First-principles data

In2Sn3Sb2 in Pnnm, No. 58 / r2SCAN+rVV10, with independent particles / film's extinction coefficient k at 193 nm 1.96 / film's refractive index n at 193 nm 0.49 / thickness for an optical density of 3 at 193 nm 60 nm
Sr2CuFeO3S in P4/nmm, No. 129 / r2SCAN with the gap of HSE06, with independent particles / film's extinction coefficient k at 193 nm 0.87 / film's refractive index n at 193 nm 2.11 / thickness for an optical density of 3 at 193 nm 121 nm
YCrO3 in Pnma, No. 62 / r2SCAN+U with the gap of HSE06, with independent particles / film's extinction coefficient k at 193 nm 0.61 / film's refractive index n at 193 nm 2.62
MnFeCo2 in Fm-3m / r2SCAN, with independent particles / film's extinction coefficient k at 193 nm 1.89 / film's refractive index n at 193 nm 0.91
MgPd7Au4 in P4/mmm, No. 123 / r2SCAN, with independent particles / film's extinction coefficient k at 193 nm 1.34 / film's refractive index n at 193 nm 1.27
CaAc2Ge2 in P4/mbm / r2SCAN+rVV10, with independent particles / film's extinction coefficient k at 193 nm 1.93 / film's refractive index n at 193 nm 1.09
full-Heusler Co2FeGe / r2SCAN, with independent particles / film's extinction coefficient k at 193 nm 2.04 / film's refractive index n at 193 nm 2.20
Rb2BaOsO6 in C2/m, No. 12 / r2SCAN with the gap of HSE06, with independent particles / film's extinction coefficient k at 193 nm 0.00 / film's refractive index n at 193 nm 1.56